First-principles data

crystal & symmetry & method & result \\
\hline
Be$_{2}$PN$_{3}$ & Cmc2$_{1}$, orthorhombic & DFT (LDA) & m$_{h}$* (harmonic average over directions) 0.931 mₑ \\
SrAgZnGe$_{2}$ & I-4m2, tetragonal & PET-OMat-S (machine-learned potential) & single-crystal elastic constant C44 30.20 GPa; Poisson's ratio (Voigt–Reuss–Hill average) 0.277; polycrystalline longitudinal sound velocity 3.888 km/s; polycrystalline transverse sound velocity 2.158 km/s; Debye characteristic temperature from elastic data 257.3 K \\